## O vacancy near the interface of orthorhombic Hf0.5Zr0.5O2(100) on amorphous Al2O3, at a depth of 0.0 Å in amorphous Al2O3 from interface 1
TASK results
remark: one site in one model; the same calculation in HSE06 missed its lab check
transition level above valence band of orthorhombic Hf0.5Zr0.5O2 (+1/0): 4.13 eV
transition level above valence band of orthorhombic Hf0.5Zr0.5O2 (0/-1): 4.94 eV

## O vacancy near the interface of orthorhombic Hf0.5Zr0.5O2(100) on amorphous SiO2, located 3.0 Å inside the orthorhombic Hf0.5Zr0.5O2 layer from interface 1
TASK results
remark: one site in one model; the same calculation in HSE06 missed its lab check
transition level above valence band of orthorhombic Hf0.5Zr0.5O2 (+1/0): 3.70 eV
transition level above valence band of orthorhombic Hf0.5Zr0.5O2 (0/-1): 4.64 eV
transition level above valence band of orthorhombic Hf0.5Zr0.5O2 (-1/-2): 4.73 eV